First-principles data

Calculations on the (10-10) surface of Ti2InN3 (P-3m1) (5.3 Å film) with PBEsol yield an average nearest-neighbor distance ⟨d_NN⟩ of 1.878 angstrom, a z_max − z_min of the slab's atomic positions of 5.415 angstrom and a shortest interatomic contact of 1.791 angstrom.
With PET-OMAD-S (machine-learned potential), we obtain for CsInI2 (No. 164) a Voigt–Reuss–Hill shear modulus of 4.38 GPa, a VRH-averaged elastic modulus E of 11.79 GPa, an elastic stiffness c11 of 14.90 GPa, an elastic stiffness c12 of 10.71 GPa, an elastic stiffness c13 of 11.03 GPa and an elastic stiffness c33 of 19.74 GPa.